DFT results

eta2-CuAl, (100) slab, 6.0 Å slab
functional: revPBE
E_vac − EF: 4.05 eV

hexagonal NiTe, (11-20) slab, 4.0 Å slab
functional: DFT (LDA)
E_vac − EF: 4.41 eV

Ti6HfN7 in P-1
functional: DFT-PBE
density of states within about 0.4 eV of the Fermi energy: 0.413 states/eV per atom

ordered GeTe0.5Se0.5 in R3m
functional: DFT-PBEsol
remark: doubtful
harmonic mean of the directional hole effective masses: 0.098 m_e

Ti2SrBaO6 in I4mm
functional: DFT-PBE
a-axis lattice constant: 5.612 Å
cell length c: 8.165 Å

CuAl2-type Fe2B, (101) slab, 8.0 Å slab
functional: BLYP
E_vac − EF: 4.03 eV
observed: Fe2B (I4/mcm): work function = 3.3 eV

CoNiB2 in P2_1/m
functional: r²SCAN+rVV10
density of states within about 0.2 eV of the Fermi energy: 0.438 states/eV per atom

ordered HfGe0.5Si1.5 in C2, (100) slab, 4.4 Å slab
functional: DFT-PBEsol
average nearest-neighbor distance ⟨dNN⟩: 2.508 Å
slab thickness d between the centres of the outermost atoms: 2.483 Å
minimum distance between any two atoms: 2.427 Å

pyrite-type ZnSe2
functional: DFT-PBE
calculated widest gap in the density of states around EF: 0.798 eV
calculated highest occupied to lowest unoccupied eigenvalue gap: 0.798 eV

SnGeSeTe in R3m, (11-20) surface, 6.3 Å film
functional: DFT-PBE
remark: doubtful: it includes the strain energy of another functional's geometry
surface formation energy: 0.31 J m⁻²

tetragonal TiSrO3 in I4/mcm, neutral Li in an interstitial position, 40-atom simulation cell, with respect to the elemental phases
functional: SevenNet-0 (machine-learned potential)
formation energy: 0.84 eV

O'3-NaNiO2 in C2/m, (100) surface, 7.5 Å film
functional: DFT-r2SCAN
IP: 5.79 eV

MoTaCN in P3m1, (11-20) slab, 4.4 Å slab
functional: SevenNet-l3i5 (machine-learned potential)
surface formation energy: 1.98 J m⁻²

ordered Ta1.5Nb0.5O5 in Pm, neutral O vacancy (site 3 of 10), 28-atom simulation cell, with respect to the elemental phases
functional: DFT-PBEsol
remark: doubtful: it includes the strain energy of another functional's geometry
formation energy: 5.81 eV

Ta6C2N in P312, (11-20) slab, 5.4 Å slab
functional: DFT-PBE
E_vac − EF: 3.76 eV

GeSiN2O in P21, (001) surface, 19.2 Å film
functional: r²SCAN+D3(BJ)-ATM
IP: 6.70 eV